Calculated properties

V3W13SnAs in No. 107 / DFT (PBEsol) / G 108 GPa / tensile modulus 282 GPa
YPd4AgHg in No. 65 / r2SCAN meta-GGA / G 40 GPa / tensile modulus 109 GPa
Sc3SbTe in P4/nmm / r2SCAN meta-GGA / G 40 GPa / tensile modulus 100 GPa
Ga4As3N in No. 215 / r2SCAN meta-GGA / G 52 GPa / tensile modulus 131 GPa